DFT results

| crystal | symmetry | method | modulus of rigidity [GPa] | modulus of elasticity in tension [GPa] |
|---|---|---|---|---|
| clinopyroxene CaZnGe2O6 | C2/c, no. 15 | r2SCAN | 50 | 130 |